DFT results

[r²SCAN+U] CaMn2O4 (Pnma): magnetization M = 0.00 μB/atom
[r2SCAN] U2Os3Si5 (C2/c): magnetization M = 0.00 μB/atom